r2SCAN meta-GGA predicts that the (Mg_Si–Cl_C) defect complex in 4H-SiC (No. 186) (4H polytype, charge 0, C1 symmetry, atom: the defect's Mg, with 3 C and 1 Cl as neighbours) has a highest local vibrational mode (LVM) frequency with only this atom allowed to move of 454 1/cm, an Einstein wavenumber along the intermediate principal axis (all other atoms fixed) of 444 1/cm and a lowest vibrational wavenumber from the single-atom partial Hessian (all other atoms frozen) of 351 1/cm.

r2SCAN meta-GGA predicts that the (O_i–Al_Y) defect complex in cubic Y2O3 (No. 206) (charge -2, C1 symmetry, atom: the defect's Al, with 4 O as neighbours) has a highest local vibrational mode (LVM) frequency with only this atom allowed to move of 505 1/cm, an Einstein wavenumber along the intermediate principal axis (all other atoms fixed) of 499 1/cm and a lowest vibrational wavenumber from the single-atom partial Hessian (all other atoms frozen) of 482 1/cm.

RPBE at r2SCAN's lattice predicts that the (Sc_Al–Be_Al) defect complex in wurtzite AlN (charge 0, C1 symmetry, atom: the defect's Be, with 3 N as neighbours) has a highest local vibrational mode (LVM) frequency with only this atom allowed to move of 683 1/cm.

HSE06 at r2SCAN's lattice predicts that Cl_O in α-Al2O3 (No. 167) (charge +1, C2 symmetry, atom: the defect's Cl, with 4 Al and 2 O as neighbours) has a highest local vibrational mode (LVM) frequency with only this atom allowed to move of 479 1/cm.